hybrid DFT (HSE06) predicts that the Ge–vacancy complex (Ge$_\text{Si}$–v$_\text{C}$) in 4H-carborundum [P6$_{3}$mc, #186] (most stable configuration of each charge state) (remark: it may have changed its form; not checked against measurements) has a defect level E(+1/0) − E$_{v}$, (001) biaxial strain of -2% of 1.726 eV. hybrid DFT (HSE06) gives the Si–Ta complex (Si$_\text{Hf}$–Ta$_\text{Hf}$) in hafnium zirconate [Pc, #7] (ordered phase of the alloy, minimum-energy defect configuration at each q) (remark: its two charges lie on unlike sites or axes; it may have changed its form; not checked against measurements) a defect level E(+1/-1) − E$_{v}$, (001) biaxial strain of -2% of 5.020 eV.